Compound, Space group, System, Functional, Remark, Mean electron effective mass [m_e]
Ag2CO3, "C2/m, monoclinic", at 5 GPa, DFT (r2SCAN), -, 0.49
orthorhombic ZnGeN2, Pna21, -, DFT (LDA), -, 0.19
Ga5AlAs6, "Cm, monoclinic", +0.8% uniaxial strain along [001], DFT-PBEsol, -, 0.03
HfWO5, "Pmn2_1, orthorhombic", -, DFT (r2SCAN), -, 0.83
ScY2AlO6, "R3, rhombohedral", on the lattice of ScIn2AlO6, DFT (LDA), -, 1.59
TiSiO4, "P-6m2, hexagonal", +3% uniaxial strain along [1-100], DFT (r2SCAN), doubtful, 7.72
MoSSe, "P-6m2, hexagonal", +4.5% shear strain between [11-20] and [1-100], PBE+rVV10L, -, 0.63
GeSi2N4, Pm, "-3% uniaxial strain along [001], other dimensions held", GFN1-xTB (tight binding), -, 0.83
Sc5In2N7, "C2/m, monoclinic", -1.5% biaxial strain in the (001) plane, DFT (r2SCAN), -, 0.41
ordered Mg0.5Zn0.5O, "P3m1, trigonal", -1.5% uniaxial strain along [0001], PBE+D3, -, 0.27
Ba3Ti2SnO9, "Cm, monoclinic", on the lattice of Pb3Ti2SnO9, mBJ, doubtful, 1.43
ScInGa2O6, R3, -, DFT-PBEsol, -, 0.29
BaCaZr2O6, "Amm2, orthorhombic", -, DFT-PBEsol, -, 0.78
In3Al5Sb8, P3m1, -, DFT-PBEsol, doubtful: the gap is so narrow that the bands may be inverted, 0.15
BaSrZr2O6, "Imm2, orthorhombic", at 8 GPa, DFT (LDA), -, 0.62
ordered CdS0.5Se0.5, "P-4m2, tetragonal", -, revPBE, -, 0.09
Janus SnSSe, P3m1, -, r2SCAN+D3(BJ), -, 0.38
InAl3As3Sb, "Ima2, orthorhombic", -, DFT-PBE, -, 0.09
CsAgO, "I4/mmm, tetragonal", -, PBE+D3(BJ), -, 0.39
h-BN, P63/mmc, +0.8% uniaxial strain along [1-100], rev-vdW-DF2, -, 0.52
Zr2TiGeO8, "Cm, monoclinic", +1% biaxial strain in the (100) plane, DFT (LDA), -, 1.61
RbAu3S2, "C2/m, monoclinic", -, DFT (r2SCAN), -, 0.36
Bi2VAsO8, "I-4, tetragonal", +0.8% biaxial strain in the (110) plane, DFT-PBE, doubtful, 2.35
SnGeSb4Te8, -, 2D sheet, rev-vdW-DF2, -, 0.10